{"compound": "Hg2Al", "space_group": "P63mc", "method": "r2SCAN+rVV10", "formation enthalpy [eV/atom]": 0.2}
{"compound": "ZnAlPS", "space_group": "R3m", "method": "r2SCAN", "formation enthalpy [eV/atom]": -0.9}
{"compound": "trigonal ScSiTe3", "space_group": "#162", "method": "HSE06+D3(BJ)", "formation enthalpy [eV/atom]": -0.8}
{"compound": "hexagonal Pt2Si", "space_group": "#189", "lab value": "Pt2Si (I4/mmm): formation enthalpy -213 kJ/mol (298 K)", "method": "HSE06", "formation enthalpy [eV/atom]": -0.8}
{"compound": "triclinic Ti4S7O", "space_group": "#1", "method": "PBEsol", "formation enthalpy [eV/atom]": -1.4}
{"compound": "orthorhombic CaH4O2BrCl", "space_group": "#44", "method": "PBEsol", "formation enthalpy [eV/atom]": -1.5}
{"compound": "rhombohedral SrCuGe2", "space_group": "#166", "method": "MACE-MPA-0 (machine-learned potential)", "formation enthalpy [eV/atom]": -0.3}
{"compound": "cubic ScZnIn", "space_group": "#216", "method": "optB88-vdW", "formation enthalpy [eV/atom]": -0.4}
{"compound": "BaZn2Sb", "space_group": "P4mm", "method": "AM05", "formation enthalpy [eV/atom]": -0.2}
{"compound": "ZrGe", "space_group": "Fm-3m", "method": "LDA", "formation enthalpy [eV/atom]": -0.8}
{"compound": "orthorhombic Hg4BeS4Te", "space_group": "#44", "method": "BEEF-vdW", "formation enthalpy [eV/atom]": -0.1}
{"compound": "monoclinic ordered LaTe0.25Se0.75At", "space_group": "#8", "method": "r2SCAN+D3(BJ)-ATM", "formation enthalpy [eV/atom]": -2.0}
{"compound": "hexagonal CsNaTe", "space_group": "#187", "method": "PET-OMAD-S (machine-learned potential)", "formation enthalpy [eV/atom]": -0.9}
{"compound": "orthorhombic SrLaSi2", "space_group": "#63", "method": "LDA", "remark": "doubtful: it includes the strain energy of another functional's geometry", "formation enthalpy [eV/atom]": -0.6}
{"compound": "monoclinic SrMgAg2AlIn", "space_group": "#12", "method": "SOGGA", "formation enthalpy [eV/atom]": -0.2}
{"compound": "monoclinic PbCdSn2Se4", "space_group": "#10", "method": "LDA", "formation enthalpy [eV/atom]": -0.4}
{"compound": "KAuO2", "space_group": "Cmcm", "method": "RPA@r2SCAN", "formation enthalpy [eV/atom]": -0.8}
{"compound": "triclinic Al4Se3SCl4", "space_group": "#1", "method": "r2SCAN+D3(BJ)", "formation enthalpy [eV/atom]": -1.4}
{"compound": "tetragonal V3PdCu", "space_group": "#107", "method": "MS-B86bl", "formation enthalpy [eV/atom]": -0.1}
{"compound": "monoclinic NaTlSeS2", "space_group": "#9", "method": "PBEsol", "formation enthalpy [eV/atom]": -0.4}
{"compound": "monoclinic Ba2BiNbO6", "space_group": "#12", "method": "rSCAN", "remark": "doubtful: it includes the strain energy of another functional's geometry", "formation enthalpy [eV/atom]": -2.7}
{"compound": "tetragonal TiGaSb", "space_group": "#129", "method": "LDA", "formation enthalpy [eV/atom]": -0.4}
{"compound": "cubic In2MnCdF6", "space_group": "#225", "method": "rev-vdW-DF2", "remark": "not the ground state; doubtful: it includes the strain energy of another functional's geometry", "formation enthalpy [eV/atom]": -2.1}
{"compound": "hexagonal NaSnAs", "space_group": "#186", "method": "PBEsol+D3(BJ)", "formation enthalpy [eV/atom]": -0.3}
{"compound": "monoclinic Li2CrOBr5", "space_group": "#8", "method": "vdW-DF-cx", "remark": "doubtful: it includes the strain energy of another functional's geometry", "formation enthalpy [eV/atom]": -1.3}
{"compound": "Pt6ZnGa", "space_group": "Cmmm", "method": "SCAN+rVV10", "formation enthalpy [eV/atom]": -0.3}
{"compound": "orthorhombic FeTaO4", "space_group": "#22", "method": "vdW-DF-cx", "formation enthalpy [eV/atom]": -2.4}
{"compound": "Rh3Al2In", "space_group": "P4/mmm", "method": "HSE06", "remark": "doubtful: it includes the strain energy of another functional's geometry", "formation enthalpy [eV/atom]": -1.1}
{"compound": "rhombohedral CsMgN3O6", "space_group": "#146", "method": "PBEsol", "formation enthalpy [eV/atom]": -1.0}
{"compound": "cubic LiCa4P3N6", "space_group": "#229", "method": "PBEsol", "formation enthalpy [eV/atom]": -0.5}
{"compound": "trigonal BaLuCu2Ge2", "space_group": "#164", "method": "MS2", "remark": "doubtful: it includes the strain energy of another functional's geometry", "formation enthalpy [eV/atom]": -0.6}
{"compound": "tetragonal ScRhAu2", "space_group": "#123", "method": "LDA", "formation enthalpy [eV/atom]": -0.7}